First-principles data

| formula | space group | case | method | remark | isotropic ²⁹Si hyperfine coupling a [MHz] | axial ²⁹Si hyperfine coupling b (A∥ = a + 2b) [MHz] |
|---|---|---|---|---|---|---|
| diamond cubic Si | Fd-3m | B on Si's site next to Te on Si's site, charge 0, spin 1/2, about Cs symmetry, nucleus: Si with 4 Si at 2.36 Å, 4.5 Å from the atom with the most spin | HSE | the cell is far too small for this state; sensitive to the k-mesh; the isotropic part lacks core polarization | -19.3 | 0.12 |
| 4H-silicon carbide | - | carbon–nitrogen defect pair (C_Si–N_C), 4H polytype, charge 0, spin 1/2, on the hexagonal site of C and the quasi-cubic site of Si, about Cs symmetry, nucleus: Si with 4 C at 1.87 to 1.90 Å, 2.66 Å from the atom with the most spin, mean of 2 alike | HSE | the isotropic part lacks core polarization | -69.0 | -3.76 |
| quartz (silica) | P3_221 | gallium–phosphorus defect pair (Ga_Si–P_Si), charge +1, spin 1/2, about C1 symmetry, nucleus: Si with 4 O at 1.59 to 1.69 Å, 1.69 Å from the atom with the most spin | DD-PBE0 on HSE06 geometries | HSE06, which gave the structure, may spread the hole too far; the isotropic part lacks core polarization | 30.2 | -0.68 |
| zinc-blende GeSi | - | substitutional cobalt on the silicon site (Co_Si), an ordered alloy, charge -2, spin 3/2, about Td symmetry, nucleus: Si with 4 Ge at 2.39 to 2.41 Å, 3.92 Å from the atom with the most spin, mean of 12 alike | r²SCAN on HSE06 geometries | rough, as it's sensitive to the k-mesh; the isotropic part lacks core polarization | -6.42 | -0.73 |
| β-silicon nitride | - | silicon–titanium defect pair (Si_N–Ti_Si), charge 0, spin 1/2, on the N site with 3 Si at a mean 1.73 Å, about Cs symmetry, nucleus: Si with 3 N at 1.73 to 1.82 Å and 1 Ti at 2.32 Å, 2.32 Å from the atom with the most spin | r²SCAN on HSE06 geometries | the isotropic part lacks core polarization | 71.4 | 3.27 |
| disilicon dinitride oxide (Si2N2O) | Cmc2_1 | carbon–carbon defect pair (C_N–C_N), charge 0, spin 1, about C1 symmetry, nucleus: Si with 1 O at 1.63 Å, 2 N at 1.72 to 1.73 Å and 1 C at 1.81 Å, 1.81 Å from the atom with the most spin | PBEsol on HSE06 geometries | the isotropic part lacks core polarization | 13.8 | 0.49 |
| hafnon (hafnium silicate) | - | fluorine–vacancy defect pair (F_O–V_O), charge -2, spin 1/2, about Cs symmetry, nucleus: Si with 2 O at 1.75 Å and 1 Hf at 2.51 Å, 2.51 Å from the atom with the most spin | PBEsol on HSE06 geometries | the isotropic part lacks core polarization | 52.6 | -17.9 |